r2SCAN+rVV10 predicts that antipolar orthorhombic (Pbca) Hf0.5Zr0.5O2 with Ga on 6.25% of the cation sites and P on 6.25% of the cation sites (stress-free, one quasi-random Hf14Zr14Ga2P2O64 cell) has an effective number of nearest neighbors of Ga of 5.2, an average length of bonds to Ga of 1.996 Å, an effective number of nearest neighbors of Hf of 6.6, an average length of bonds to Hf of 2.125 Å, an effective number of nearest neighbors of Zr of 6.5 and an average length of bonds to Zr of 2.137 Å.
r2SCAN+rVV10 gives (Li, Ti) co-doped layered hexagonal GaN with 8.33% Li and 16.7% Ti on the cation sites, layers held flat (stress-free, one quasi-random Ga36Ti8Li4N48 cell) an effective number of nearest neighbors of Ga of 3.9, an average length of bonds to Ga of 1.965 Å, an effective number of nearest neighbors of Ti of 4.2, an average length of bonds to Ti of 1.970 Å, an effective number of nearest neighbors of Li of 4.3 and an average length of bonds to Li of 2.073 Å.
r2SCAN+rVV10 gives rock salt GaN with Be on 4.17% of the cation sites and Sn on 4.17% of the cation sites (stress-free, one quasi-random Ga44Be2Sn2N48 cell) an effective number of nearest neighbors of Ga of 5.9, an average length of bonds to Ga of 2.104 Å, an effective number of nearest neighbors of Sn of 6.0, an average length of bonds to Sn of 2.152 Å, an effective number of nearest neighbors of Be of 3.0 and an average length of bonds to Be of 1.710 Å.
r2SCAN+rVV10 gives beryllium- and hafnium-codoped wurtzite GaN, with 8.33% and 8.33% of cation sites occupied, respectively (stress-free, one quasi-random Ga40Be4Hf4N48 cell) an effective number of nearest neighbors of Ga of 4.0, an average length of bonds to Ga of 1.947 Å, an effective number of nearest neighbors of Be of 4.0, an average length of bonds to Be of 1.828 Å, an effective number of nearest neighbors of Hf of 4.0 and an average length of bonds to Hf of 2.029 Å.
r2SCAN+rVV10 gives rock salt GaN with Li on 4.17% of the cation sites and P on 4.17% of the cation sites (stress-free, one quasi-random Ga44Li2P2N48 cell) an effective number of nearest neighbors of Ga of 5.7, an average length of bonds to Ga of 2.093 Å, an effective number of nearest neighbors of P of 4.9, an average length of bonds to P of 1.778 Å, an effective number of nearest neighbors of Li of 5.8 and an average length of bonds to Li of 2.198 Å.